Q: What does DFT-r2SCAN give for Si_Ga near the Si3N4/GaN polar-face interfaces (5.9 Å into the GaN from interface 1, the Ga face, (0001), of GaN against Si3N4) (remark: one site in one model; shallow levels aren't counted)?
A: The lowest-energy charge state over the entire GaN bandgap is 1 e.

Q: What does HISS give for a Ga dangling-bond site backed by three N and substituted with Mg, near the interface of SiO2 on the polar orientations of GaN (0.6 Å into the GaN from interface 1, the Ga face, (0001), of GaN against SiO2) (remark: one site in one model; shallow levels aren't counted)?
A: The lowest-energy charge state over the entire GaN bandgap is 0.00 e.